Calculated properties

BHOC(CH<sub>3</sub>)(CHC(CH<sub>3</sub>)(O)) on the (111) surface of copper by rev-vdW-DF2 (remark: some starts fell apart, so it may be short-lived) → Bader net charge Q<sub>ads</sub> -0.26 e, change in work function due to adsorption of one adsorbate per 0.9 nm² -0.99 eV, ω<sub>max</sub> of the adsorbate (harmonic) 3072 1/cm
F* on clean Ru(0001), adsorbate density 0.99 nm^-2 by r²SCAN+rVV10 → sum of the net atomic Bader charges over the adsorbate -0.67 e, adsorbate-induced work function change 0.11 eV, unsigned net spin moment of the adsorbate by Hirshfeld population analysis 0.00 Bohr magnetons
pyridine adsorbed on bare CoSi2(111), ending in a Si-Co-Si trilayer, intact molecule, surface coverage 0.91 nm^-2 by r²SCAN+rVV10 → sum of the net atomic Bader charges over the adsorbate -0.08 e, adsorbate-induced work function change -1.77 eV
AsH3 adsorbed on α-cristobalite SiO2(101) with 2.4 OSiMe3 and 2.4 OH per nm², coverage 0.61 per nm², intact by r²SCAN+rVV10 (remark: one of several forms of this termination) → sum of the net atomic Bader charges over the adsorbate 0.04 e, ΔE<sub>vac</sub> on adsorption -0.01 eV
MoOF4 adsorbed on Mo(110) precovered with 8.0 O per nm², 1.12 nm² cell by rev-vdW-DF2 (remark: the layer rearranges into a higher form than its reference, and a lower one may exist) → Bader net charge Q<sub>ads</sub> -1.95 e, change in work function due to adsorption 0.61 eV, ω<sub>max</sub> of the adsorbate (harmonic) 632 1/cm
SiMe3(NEt2) adsorbed on amorphous Si3N4 with 4.3 NH2 and 4.3 NH per nm², intact molecule, surface coverage 0.86 nm^-2 by r²SCAN+rVV10 (remark: one small patch, and a learned potential made the glass; the surface is metastable, as it has a lower form) → sum of the net atomic Bader charges over the adsorbate 0.00 e, ΔE<sub>vac</sub> on adsorption -0.09 eV
IrF<sub>6</sub> adsorbed on the Ir(211) surface precovered with 3.7 × 10^14 Al atoms/cm², lateral cell area: 1.09 nm² by rev-vdW-DF2 (remark: the surface itself rearranges; it may split as it lands) → Bader net charge Q<sub>ads</sub> -2.42 e, change in work function due to adsorption 1.50 eV, ω<sub>max</sub> of the adsorbate (harmonic) 622 1/cm
RhO(cod) adsorbed on Rh(111), cod: 1,5-cyclooctadiene by rev-vdW-DF2 → Bader net charge Q<sub>ads</sub> -0.28 e, change in work function due to adsorption of one adsorbate per 1.57 nm² -0.95 eV, ω<sub>max</sub> of the adsorbate (harmonic) 3038 1/cm
Al(CH2CHCH2)(C2H5) adsorbed on Al/Rh-terminated RhAl(110) by rev-vdW-DF2 (remark: a bond is so stretched that an adsorbate may be little more than its pieces) → Bader net charge Q<sub>ads</sub> 0.77 e, change in work function due to adsorption of one adsorbate per 1.01 nm² -0.79 eV, ω<sub>max</sub> of the adsorbate (harmonic) 3094 1/cm
adsorbed C<sub>2</sub>H<sub>5</sub> on the Al-terminated γ-TiAl(110) surface by rev-vdW-DF2 → Bader net charge Q<sub>ads</sub> -0.72 e, change in work function due to adsorption of one adsorbate per 1.37 nm² 0.09 eV, ω<sub>max</sub> of the adsorbate (harmonic) 2964 1/cm
CH3O adsorbed on Mo/Si-terminated tetragonal MoSi2(110) by rev-vdW-DF2 → Bader net charge Q<sub>ads</sub> -0.49 e, change in work function due to adsorption of one adsorbate per 1.25 nm² -0.17 eV, ω<sub>max</sub> of the adsorbate (harmonic) 2968 1/cm
SiMe3(OEt) adsorbed on hydroxylated monoclinic HfO2(-111), with 2.3 terminal OH and 2.3 bridging OH per nm², coverage 0.76 per nm², intact by r²SCAN+rVV10 → sum of the net atomic Bader charges over the adsorbate 0.03 e, ΔE<sub>vac</sub> on adsorption -0.65 eV
As(NMe2)3 adsorbed on hydroxylated α-Al2O3(0001), with 15.3 bridging OH per nm², intact molecule, surface coverage 0.73 nm^-2 by r²SCAN+rVV10 → sum of the net atomic Bader charges over the adsorbate 0.00 e, ΔE<sub>vac</sub> on adsorption 0.08 eV
Sn(NMe2)4 adsorbed on TiN(111), with a full layer of O in the places of the next N, and H on one O in three, coverage 1.08 per nm², intact by r²SCAN+rVV10 (remark: an idealized termination; at best metastable, as a reacted form is lower in r2SCAN+rVV10) → sum of the net atomic Bader charges over the adsorbate 0.01 e, adsorbate-induced work function change 0.05 eV
CH2NC adsorbed on W(110) by rev-vdW-DF2 → Bader net charge Q<sub>ads</sub> -1.42 e, change in work function due to adsorption of one adsorbate per 1.14 nm² -0.27 eV, ω<sub>max</sub> of the adsorbate (harmonic) 3048 1/cm
pyrrole adsorbed on bare Si(100), with buckled dimers (p(2×2)), coverage 0.85 per nm², intact by r²SCAN+rVV10 (remark: some Bader basins are ill defined) → sum of the net atomic Bader charges over the adsorbate -2.25 e
NbCl<sub>5</sub> adsorbed on the clean m-ZrO<sub>2</sub>(-111) surface, intact molecule, surface coverage 0.75 nm^-2 by r²SCAN+rVV10 → sum of the net atomic Bader charges over the adsorbate -0.33 e, ΔE<sub>vac</sub> on adsorption 0.77 eV
AlH<sub>3</sub>Br* on Al/Sc-terminated Al<sub>3</sub>Sc(111) by rev-vdW-DF2 (remark: some starts fell apart, so it may be short-lived) → Bader net charge Q<sub>ads</sub> -0.94 e, change in work function due to adsorption of one adsorbate per 1.16 nm² 0.44 eV, ω<sub>max</sub> of the adsorbate (harmonic) 1902 1/cm
SiMe4 adsorbed on hydroxylated anatase TiO2(001), with 4.7 terminal OH per nm², coverage 0.78 per nm², intact by r²SCAN+rVV10 (remark: the real surface's reconstruction is left out) → sum of the net atomic Bader charges over the adsorbate 0.03 e, ΔE<sub>vac</sub> on adsorption -0.13 eV